Computed values

GGA-PBE gives ZrTiGeSi3 (C2) a formation energy of -0.50 eV per atom.
rSCAN predicts that BSbO4 (I-4, #82) (remark: doubtful: it includes the strain energy of another functional's geometry) has a formation energy of -1.80 eV per atom.
PET-MAD-S 1.6 (machine-learned potential) predicts that Hf2GeSi3N8 (Cm, #8) has a formation energy of -0.96 eV per atom.
GGA-PBEsol gives OsO2 (P42/mnm) a formation energy of -0.97 eV per atom. When it is measured, the formation enthalpy is -70.4 kcal/mol (298 K).